{"formula": "theta-CuGa2", "case": "Si_Ga, 6.25% Si", "xc": "r2SCAN meta-GGA", "unit cell dimension a [Å]": 2.815, "lattice parameter c [Å]": 5.731, "mean dopant-site bond length (CN = 9) [Å]": 2.634, "per-atom volume change ΔV/V0 [%]": -0.273}
{"formula": "Ir2Ni5Ga", "sg": "Fmmm", "xc": "r2SCAN meta-GGA", "DOS within ~0.4 eV of EF [states/eV per atom]": 1.274}
{"formula": "CdI2-type SiS2", "sg": "P-3m1", "case": "W substituting for Si, 1 in 24", "xc": "mBEEF", "net magnetic moment of the simulation cell (spin only) [μ_B]": 2.005, "maximum atom-resolved spin moment [μ_B]": 1.327}
{"formula": "cesium tetrafluoroborate (CsBF4)", "sg": "Pnma", "case": "Ra_Cs, 1 in 4", "xc": "r2SCAN+rVV10", "ΔE_sub [eV]": 1.32}
{"formula": "AlSF", "sg": "P3m1", "xc": "rVV10", "CBM effective mass [m₀]": 0.32}
{"formula": "Sr2Rh4ZnSn3", "sg": "C222", "case": "Bi_Sn (5-fold site), 1 in 9", "xc": "HSE12", "DOS within ~0.4 eV of EF [states/eV per atom]": 0.345}
{"formula": "Ge2Mg2S3Te", "sg": "Cm", "xc": "WC", "enthalpy of formation [eV atom⁻¹]": -0.77}
{"formula": "Y4SnC2Bi", "sg": "P-6m2", "case": "(11-20) surface, 9.0 Å film", "xc": "r2SCAN+D3(BJ)-ATM", "DOS within ~0.2 eV of EF [states/eV per atom]": 0.294}